First-principles data

crystal, system, method, remark, result
a-In-Zn-O (cation ratio In:Zn = 1:3), "O atom (bonded to 1 In and 3 Zn; 2.72 Å from the defect) at an O vacancy (charge +2; the missing O was bonded to 4 Zn; nearest metals Zn at 2.4 Å, Zn at 2.5 Å, Zn at 2.5 Å, Zn at 2.6 Å and Zn at 2.8 Å)", r2SCAN meta-GGA, "not checked against measurements; a learned potential made the glass; without the cell's charged background, about 0.2 eV higher per unit of positive charge; with the core hole its sign may differ", initial-state O 1s core-level binding energy shift relative to the O average in the defect-free film 0.69 eV; initial-state ΔBE(O 1s) vs. the same atom without the defect 0.22 eV
SiCl2 adsorbed on the Co/Si termination of CoSi(100), -, optB88-vdW//rev-vdW-DF2, the same calculation in rev-vdW-DF2 missed its lab check on binding energies, free energy of adsorption with harmonic vibrational contributions at 200 °C and 10 Pa -0.97 eV; free energy of adsorption with harmonic vibrational contributions at 300 °C and 10 Pa -0.71 eV; free energy of adsorption with harmonic vibrational contributions at 400 °C and 10 Pa -0.45 eV
gaseous GeH2FCl, name: chlorofluorogermane, binary-encounter-Bethe (BEB) theory on Hartree-Fock orbitals with an ωB97M-V threshold, not checked against measurements, electron kinetic energy at the ionisation cross-section peak (E_peak) 78 eV
CF3C(O)CC(CF3)O* fragmentation step giving CC(CF3)O* + CF3CO* on an Ir(111) slab, -, RPBE//rev-vdW-DF2, -, barrier height from the adsorbed reactant to the transition state 0.77 eV
Al(CH3)Cl2 adsorbate on Mo(321), -, r2SCAN+rVV10//rev-vdW-DF2, "the same calculation in rev-vdW-DF2 missed its lab check on binding energies; some starts fell apart, so it may be short-lived", free energy of adsorption with harmonic vibrational contributions at 200 °C and 10 Pa -2.13 eV; free energy of adsorption with harmonic vibrational contributions at 300 °C and 10 Pa -1.86 eV; free energy of adsorption with harmonic vibrational contributions at 400 °C and 10 Pa -1.58 eV
Si(100)-(2×1):H with one H on each dimer atom, "etch step (*Si)2SiF2 + HF(g) → (*Si)SiF3 + *SiH (HF breaking the Si-Si back bond; once the site has reacted with 1 HF), 1.18 nm² slab cell", transition-state theory on ωB97M-V//r2SCAN+rVV10, r2SCAN+rVV10 missed its lab check on barriers, "log10 of the rate in s⁻¹ at which a free site reacts over the barrier with the gas at 1 Torr, 25 °C -20.2; log10 of the rate in s⁻¹ at which a free site reacts over the barrier with the gas at 1 Torr, 250 °C -10.3; log10 of the rate in s⁻¹ at which a free site reacts over the barrier with the gas at 1 Torr, 600 °C -4.9; log10 of the unimolecular rate constant in s⁻¹ at 25 °C, adsorbed state to transition state -14.9; log10 of the unimolecular rate constant in s⁻¹ at 250 °C, adsorbed state to transition state -3.4"
dissociation of adsorbed CH3CH into adsorbed CH3 and CH on Si-terminated ZrSi2(021) (lattice parameters c < a < b), -, optB88-vdW//rev-vdW-DF2, the same calculation in rev-vdW-DF2 missed its lab check, barrier height from the adsorbed reactant to the transition state 1.88 eV
clean GaAs(001)-β2(2×4), "neutral Zn atom on Ga's site, 2.55 nm² cell", r2SCAN+rVV10, a carrier lies partly on the slab's underside, mean length of the Zn atom's bonds to the host (in the second atomic layer (a fourfold site)) 2.49 Å; mean length of the Zn atom's bonds to the host (in the second atomic layer (a threefold site)) 2.39 Å; mean length of the Zn atom's bonds to the host (in the fourth atomic layer) 2.48 Å; average Zn–host bond length for Zn in the sixth atomic layer 2.45 Å
isolated neutral Ag–Pb atom pair, "collision treated classically, repulsive wall only, lowest state found, as a function of relative translational energy", scalar-relativistic PBE0, not checked against measurements, momentum-transport cross section for collisions at 100 eV 5.81 Å²; momentum-transport cross section for collisions at 300 eV 3.84 Å²; momentum-transport cross section for collisions at 1000 eV 2.20 Å²; momentum-transport cross section for collisions at 3000 eV 1.24 Å²
breaking of the Si-N bond of the SiN_x model cluster Si(NH2)3-N(SiH3)2 by the HF/H3O⁺ pair in water, "3 extra explicit H2O, [preassociated etchant] = 1 M, associative mechanism", ωB97M-V/C-PCM//B3LYP-D4, "this method missed its lab check; the change with temperature is unreliable; probably overstates the barrier, as another protonated group would leave first; ωB97M-V's Si-N barriers are far below those from measured etch rates", log10 of the reaction rate per bond in 1/s from the Eyring equation at 80 °C with the preassociated etchant complex at 1 M -1.0
gas-phase reaction B(vinyl)Cl2 → BCl2 + vinyl, -, a collision-limit estimate on r2SCAN-D4//PBE0-D3(BJ), not checked against measurements, upper-limit estimate of log10(k_∞ / s⁻¹) at T = 200 °C -30.6; upper-limit estimate of log10(k_∞ / s⁻¹) at T = 300 °C -21.9; upper-limit estimate of log10(k_∞ / s⁻¹) at T = 400 °C -15.8
β-Si3N4(0001) termination carrying 6.0 NH2 + 6.0 NH per nm², "C atom (bonded to 3 H and Al) of intact adsorbed AlMeCl2, surface coverage 0.67 nm⁻²", r2SCAN ΔSCF on r2SCAN+rVV10 geometries, not checked against measurements, core-level C 1s binding-energy shift (relative to C bonded to 3 H and Al in gaseous AlMeCl2) -2.96 eV; initial-state part of the C 1s shift (relative to C bonded to 3 H and Al in gaseous AlMeCl2) -2.02 eV; final-state (screening) part of the C 1s shift (relative to C bonded to 3 H and Al in gaseous AlMeCl2) -0.94 eV
"aqueous conversion of [WO2(C2H4NO2)(OH)(H2O)] (distorted octahedral, singlet, ligand bound by 1 amine N and 1 carboxyl O) to [WO2(C2H5NO2)(OH)2(H2O)] (octahedral, singlet, ligand bound by 1 carboxyl O, protonated at amine N)", "balanced by liquid water; ligand, in any protonation state: glycinate", LC-ωPBE-D3(BJ)/SMD//B3LYP-D4 with no outer waters, not checked against measurements, standard ΔG at 25 °C 6.2 kJ mol⁻¹
reaction Ru(EtCp)* + H* → Ru* + EtCpH* on Ru(10-11), EtCpH: 1-ethylcyclopentadiene, optB88-vdW//rev-vdW-DF2, "the same calculation in rev-vdW-DF2 missed its lab check; the saddle is only one stage's, and another may be higher; DFT didn't follow the whole path", reaction barrier referenced to the separately adsorbed reactants 2.30 eV
the gas-phase reaction SiCl3OCH3 → SiHCl3 + HCHO, -, PBE0-D3(BJ), the same calculation in ωB97M-V missed its lab check on main-group barriers, enthalpy of activation at 298 K for a single step 327.2 kJ mol⁻¹; activation entropy of an individual reaction step at 298 K and 1 bar -9 J/(mol K)
"amorphous mixed oxide of indium, gallium and zinc in the atomic proportions 3:1:1", "Zn atom (bonded to 4 O; 3.83 Å from the defect) at interstitial H (charge +1; as a hydroxyl; nearest metals In at 2.6 Å, In at 2.6 Å, In at 3.0 Å, Ga at 3.2 Å and In at 3.8 Å)", LAK on r2SCAN geometries, such values missed their lab check; a learned potential made the glass, zinc-67 quadrupolar coupling C_Q 33.1 MHz
amorphous InGaZnO4 quenched at 3 K/ps, "O atom (bonded to 2 In and 2 Ga at 1.88 to 2.42 Å), undefected host, quenched structure no. 4", HSE06 on r2SCAN geometries, "such values missed their lab check; a learned potential made the glass; the sign means little, as η is near 1", oxygen-17 quadrupolar coupling C_Q 3.87 MHz
2-dimethylaminoethanol adsorbed on bare Cu(111), "non-dissociative adsorption, θ = 1.14 nm⁻²", rev-vdW-DF2, the same calculation in r2SCAN+rVV10 missed its lab check, "E_slab+ads − E_slab − E_ads,free -0.77 eV"
Al_Hf–V_O complex at the 180° (100) domain wall in orthorhombic Pca2_1 HfO2, "unreversed tetragonal mode, in-register polar layers, q = +1, pair at nonpolar parent positions (0, 0, 0) and (0.25, -0.25, 0.25), O site (CN = 3), A_DW = 51 Å² per pair", PBEsol on r2SCAN+rVV10 geometries, "not checked against measurements; the wall slides freely from some places; the fixed cell favours places midway through a step; uncorrected for its images' field, which can attract the wall", "trapping energy of the defect at the domain wall, positive if attractive 0.219 eV"
gas-phase dissociative ionization e⁻ + B(O)Me → BMe⁺ + O + 2 e⁻, -, B2GP-PLYP-D3(BJ)//ωB97X-D3(BJ), not checked against measurements, thermochemical threshold E_th(0 K) 17.92 eV
gas-phase dissociative electron attachment e⁻ + B(allyl)Cl2 → B(allyl)Cl + Cl⁻, -, ωB97M-V//ωB97X-D3(BJ), not checked against measurements, thermochemical threshold E_th(0 K) 0.95 eV
polar orthorhombic (Pca21) HfO2 with Lu on 6.25% of the cation sites and compensating vacancies on 1.56% of the O sites, "zero stress, one Hf30Lu2O63 special quasirandom structure (SQS)", HSE06 hybrid DFT, not checked against measurements, mean optical dielectric constant 4.36
single Pt atom on freestanding monolayer h-BN with a tetravacancy (one B and its three nearest neighbours missing), -, r2SCAN+rVV10, "not checked against measurements; the atom falls into the opening, which then holds it; leaving the opening costs more", activation energy for penetration of the sheet from the site where it lands 0.00 eV
Mg_Hf in a stack of (010)-oriented m-HfO2 between (001)-oriented TiN electrodes, "distance to the outermost electrode plane 3.2 Å, interface 1, in HfO2 (monoclinic), coordination 7 O, sheet density 9.4×10¹³ cm⁻²", r2SCAN meta-GGA, one site in one model; not checked against measurements, formation energy at the electrode's Fermi level (against hcp Mg and hcp Hf) 1.08 eV